First-principles data

1. tetragonal Ba2Ag5Zn3 in P-4m2: r2SCAN interband part of Im ε(ω) at a photon energy of 0.5 eV 84, interband part of Im ε(ω) at a photon energy of 0.75 eV 47, interband part of Im ε(ω) at a photon energy of 1 eV 37, interband part of Im ε(ω) at a photon energy of 1.25 eV 33, interband part of Im ε(ω) at a photon energy of 1.5 eV 26, interband part of Im ε(ω) at a photon energy of 2 eV 16
2. orthorhombic La7Co2Zn2 in Cmmm: r2SCAN interband part of Im ε(ω) at a photon energy of 3 eV 11, interband part of Im ε(ω) at a photon energy of 5 eV 5.4
3. tetragonal CaPdIn6 in P4/mmm: r2SCAN interband part of Im ε(ω) at a photon energy of 3 eV 11, interband part of Im ε(ω) at a photon energy of 5 eV 3.8
4. rhombohedral BaZn3Sn3 in R-3m: r2SCAN interband part of Im ε(ω) at a photon energy of 3 eV 23, interband part of Im ε(ω) at a photon energy of 5 eV 4.5
5. monoclinic Sr3PdZn in P21/m: r2SCAN interband part of Im ε(ω) at a photon energy of 3 eV 4.8, interband part of Im ε(ω) at a photon energy of 5 eV 2.2
6. tetragonal MgPtIn4 in I4/mcm: r2SCAN interband part of Im ε(ω) at a photon energy of 0.5 eV 106, interband part of Im ε(ω) at a photon energy of 0.75 eV 52, interband part of Im ε(ω) at a photon energy of 1 eV 35, interband part of Im ε(ω) at a photon energy of 1.25 eV 25, interband part of Im ε(ω) at a photon energy of 1.5 eV 26, interband part of Im ε(ω) at a photon energy of 2 eV 32
7. tetragonal Sc3Ru4Ga in P4/mmm: r2SCAN interband part of Im ε(ω) at a photon energy of 0.5 eV 52, interband part of Im ε(ω) at a photon energy of 0.75 eV 30, interband part of Im ε(ω) at a photon energy of 1 eV 15, interband part of Im ε(ω) at a photon energy of 1.25 eV 9.5, interband part of Im ε(ω) at a photon energy of 1.5 eV 9.3, interband part of Im ε(ω) at a photon energy of 2 eV 8.7
8. orthorhombic La2RhAgZn4 in Amm2: r2SCAN interband part of Im ε(ω) at a photon energy of 0.5 eV 86, interband part of Im ε(ω) at a photon energy of 0.75 eV 41, interband part of Im ε(ω) at a photon energy of 1 eV 31, interband part of Im ε(ω) at a photon energy of 1.25 eV 31, interband part of Im ε(ω) at a photon energy of 1.5 eV 23, interband part of Im ε(ω) at a photon energy of 2 eV 21
9. orthorhombic Sb in Pmma: r2SCAN+rVV10 interband part of Im ε(ω) at a photon energy of 0.5 eV 119, interband part of Im ε(ω) at a photon energy of 0.75 eV 72, interband part of Im ε(ω) at a photon energy of 1 eV 61, interband part of Im ε(ω) at a photon energy of 1.25 eV 59, interband part of Im ε(ω) at a photon energy of 1.5 eV 63, interband part of Im ε(ω) at a photon energy of 2 eV 25
10. tetragonal Ca2CoRu3Si4 in P-4m2: r2SCAN interband part of Im ε(ω) at a photon energy of 3 eV 11, interband part of Im ε(ω) at a photon energy of 5 eV 6.7
11. orthorhombic Ca3Cu6Ga5 in Immm: r2SCAN interband part of Im ε(ω) at a photon energy of 3 eV 9.6, interband part of Im ε(ω) at a photon energy of 5 eV 5.6
12. cubic ScRu2Sn in Fm-3m: r2SCAN interband part of Im ε(ω) at a photon energy of 0.5 eV 61, interband part of Im ε(ω) at a photon energy of 0.75 eV 31, interband part of Im ε(ω) at a photon energy of 1 eV 19, interband part of Im ε(ω) at a photon energy of 1.25 eV 7.3, interband part of Im ε(ω) at a photon energy of 1.5 eV 8.9, interband part of Im ε(ω) at a photon energy of 2 eV 20
13. orthorhombic TaNbV2Ni2 in Amm2: r2SCAN interband part of Im ε(ω) at a photon energy of 0.5 eV 130, interband part of Im ε(ω) at a photon energy of 0.75 eV 78, interband part of Im ε(ω) at a photon energy of 1 eV 60, interband part of Im ε(ω) at a photon energy of 1.25 eV 44, interband part of Im ε(ω) at a photon energy of 1.5 eV 42, interband part of Im ε(ω) at a photon energy of 2 eV 28
14. Sr2Ir2In in C2/c: r2SCAN interband part of Im ε(ω) at a photon energy of 0.5 eV 27, interband part of Im ε(ω) at a photon energy of 0.75 eV 23, interband part of Im ε(ω) at a photon energy of 1 eV 21, interband part of Im ε(ω) at a photon energy of 1.25 eV 18, interband part of Im ε(ω) at a photon energy of 1.5 eV 17, interband part of Im ε(ω) at a photon energy of 2 eV 17
15. tetragonal YPd2Al2 in P4/nmm: r2SCAN interband part of Im ε(ω) at a photon energy of 0.5 eV 98, interband part of Im ε(ω) at a photon energy of 0.75 eV 38, interband part of Im ε(ω) at a photon energy of 1 eV 23, interband part of Im ε(ω) at a photon energy of 1.25 eV 16, interband part of Im ε(ω) at a photon energy of 1.5 eV 15, interband part of Im ε(ω) at a photon energy of 2 eV 7.4
16. tetragonal Sc4Ir3Al16 in P4/mmm: r2SCAN interband part of Im ε(ω) at a photon energy of 0.5 eV 35, interband part of Im ε(ω) at a photon energy of 0.75 eV 29, interband part of Im ε(ω) at a photon energy of 1 eV 36, interband part of Im ε(ω) at a photon energy of 1.25 eV 33, interband part of Im ε(ω) at a photon energy of 1.5 eV 31, interband part of Im ε(ω) at a photon energy of 2 eV 24